Computed values

Q: What does a hydrogen-like model (on r2SCAN+rVV10's band mass) give for Cu on Ge's site in PtGe2Te2I2Cl2 (P-3m1) (remark: a hydrogen-like estimate)?
A: The Cu acceptor level above the valence band maximum is 0.00 eV and the ionisation energy of the defect's deepest level with respect to the closer band edge is 0.00 eV.

Task: estimate the r2SCAN+rVV10, against HSE06's band edges result for Cu on Zn's site in Zn4InAsSe4 (P1).
Answer: Cu acceptor level above the valence band maximum 0.93 eV and ionisation energy of the defect's deepest level with respect to the closer band edge 0.87 eV